G0W0 from r2SCAN predicts that Sn23O44 (P2/m) has a calculated excess of the least direct gap over the band gap by G0W0, before the exciton of 1.38 eV.
G0W0 from r2SCAN gives cubic BAs (F-43m) a calculated excess of the least direct gap over the band gap by G0W0, before the exciton of 2.22 eV.
G0W0 from r2SCAN predicts that LiTiO(PO4) (#62) has a calculated excess of the least direct gap over the band gap by G0W0, before the exciton of 0.04 eV.
G0W0 from r2SCAN gives ScNbO4 (#109) a calculated excess of the least direct gap over the band gap by G0W0, before the exciton of 0.18 eV.
G0W0 from r2SCAN gives ordered Mg0.5Hg0.5S (#166) a calculated excess of the least direct gap over the band gap by G0W0, before the exciton of 0.52 eV.
G0W0 from r2SCAN gives ordered Cs0.75Rb1.25SHI (#160) a calculated excess of the least direct gap over the band gap by G0W0, before the exciton of 0.00 eV.